Calculations on YCr2B6 (Immm) with r²SCAN yield a frequency shift per unit pressure of the highest Gamma-point phonon of 6.06 cm⁻¹ per GPa, a Grüneisen constant of the highest-wavenumber vibration at the Brillouin zone centre of 1.34, a Raman pressure coefficient ∂ω/∂p (highest-frequency Raman line) of 5.55 cm⁻¹ per GPa, a smallest zone-centre mode Grüneisen parameter γi (ω > 50 cm⁻¹) of 0.52, a B (hydrostatic compression) of 202 GPa and a highest zone-centre vibrational wavenumber excluding the longitudinal-optical (LO) shift of 912 cm^-1.